Compound, Space group, System, Method, Remark, E_form [eV]
Rb4CaBr6, "R-3c, #167", "neutral Rb vacancy (6-fold site), 44 atoms per supercell, pure elements as reference", MACE-MPA-0 (machine-learned potential), -, 2.65
Mg8In, "I4/mmm, #139", "neutral interstitial N, 27-atom supercell, Mg-rich conditions", PBEsol, -, -1.29
ScNi4Cu, "F-43m, #216", "neutral Cu vacancy, 24 atoms per supercell, pure elements as reference", OFR2, -, 1.40
IrCuAl2, "Fm-3m, #225", "neutral Al vacancy, 32 atoms per supercell, pure elements as reference", PET-OMat-S (machine-learned potential), -, 1.65
Ru3CuAl4, "Pmmm, #47", "neutral Ru vacancy (14-fold site), 32 atoms per supercell, pure elements as reference", r2SCAN+SOC, doubtful: it includes the strain energy of another functional's geometry, 2.02
WRu5Si4, "P4/mmm, #123", "neutral Si-on-Ru antisite (14-fold site), 40 atoms per supercell, pure elements as reference", PET-OMAD-S (machine-learned potential), -, 3.16
Hf4SSe7, "P3m1, #156", "neutral Se vacancy (site 4 of 7), 36 atoms per supercell, pure elements as reference", LDA, doubtful: it includes the strain energy of another functional's geometry, 3.43
Tc2P3, C2/m, "neutral P vacancy (site 3 of 3), 30-atom cell, P-rich", HSE06, doubtful: it includes the strain energy of another functional's geometry, 2.53
Pt8In2P, P4/mmm, "neutral In-on-Pt antisite (site 3 of 3), 33-atom cell, from the pure elements", HSE06, doubtful: it includes the strain energy of another functional's geometry, 0.49
Nb2Ru7Al5, "P2/m, #10", "neutral Ru vacancy (site 1 of 4), 28 atoms per supercell, pure elements as reference", r2SCAN, -, 1.96
Sn3Ge5Si4, "Cm, #8", "neutral Si vacancy (next to 3 Ge and 1 Si), 36 atoms per supercell, pure elements as reference", HSE06, doubtful: it includes the strain energy of another functional's geometry, 1.82
ZrTa2NbN4, "P-6m2, #187", "neutral interstitial H, 32 atoms per supercell, pure elements as reference", HSE06, doubtful: it includes the strain energy of another functional's geometry, 0.57
La2Ru3RhGe4, "P-4m2, #115", "neutral La vacancy, 30 atoms per supercell, pure elements as reference", LDA, doubtful: it includes the strain energy of another functional's geometry, 4.94
ScInGaN3, "C2/m, #12", "neutral Sc vacancy, 24 atoms per supercell, pure elements as reference", PBEsol, doubtful, 8.70
MnPdCu4, "F-43m, #216", "neutral Mn-on-Pd antisite, 24 atoms per supercell, pure elements as reference", HSE06, doubtful: it includes the strain energy of another functional's geometry, 0.91
Al2GeSiO7, "Cc, #9", "neutral Ge-on-Si antisite, 44 atoms per supercell, pure elements as reference", HSE06, -, 3.62